MgScZnIn in F-43m by LDA (remark: doubtful: it includes the strain energy of another functional's geometry) => energy of formation -0.29 eV per atom